PBE bands corrected to HSE06 with PBE electron-phonon scattering, in energy-diffusion and device equations run on 5 µm wurtzite AlGaN₂ layer with a doping concentration of 2.3×10¹⁶ cm⁻³ finished: breakdown voltage = 1410 V, peak breakdown field = 4.00 MV/cm